| formula | symmetry | theory | field gradient Vzz (Sc) [×10²¹ V/m²] | field gradient's asymmetry (Sc) | quadrupole coupling size (Sc) [MHz] | highest NQR line (Sc) [MHz] | field gradient Vzz (Ru) [×10²¹ V/m²] | field gradient's asymmetry (Ru) |
|---|---|---|---|---|---|---|---|---|
| ScRuCuAl | Pmmm | r²SCAN | -2.68 | 0.41 | 14.3 | 3.00 | 13.7 | 0.04 |